DFT results

With r2SCAN, we obtain for Os substituting for Hf in monoclinic hafnium(IV) oxide (P21/c) (overall spin moment 1 μB when the defect charge is -3, 0 μB when it is -4, metastable arrangement when it is -3) (remark: one charge is never the lowest (negative U)) a generalized coordinate change ΔQ, charge states -3/-4 of 2.15 amu^½ Å and a largest atomic displacement between the -3 and -4 charge states of 0.13 Å.